Task: estimate the r2SCAN+rVV10 result for P63/mmc MoS2(0001) on P4/nmm CaHBr(001).
Answer: work of separation (WoS) 0.241 J/m^2, smallest cross-interface atomic separation 3.62 Å and interfacial dipole shift 0.0748 eV

Task: estimate the r2SCAN+rVV10 with HSE06 band edges result for P63/mcm Hf5Si3(0001) on P63mc CdSe(11-20) (remark: this method failed a lab check: a barrier's change between two metals on one substrate).
Answer: Ec − EF at the interface -0.169 eV and EF − Ev at the interface 1.63 eV

Q: What does r2SCAN meta-GGA give for FeCo3Al2 [P4/mmm]?
A: The density is 6.95 g/cm³, the E_compound − E_competing phases is 22 meV/atom, the cohesive energy of the solid is 4.76 eV/atom and the DOS at the Fermi level is 0.22 per eV per atom.

Task: estimate the TASK result for Ba2 O3 Sr1 [P-3m1].
Answer: computed Eg 3.8 eV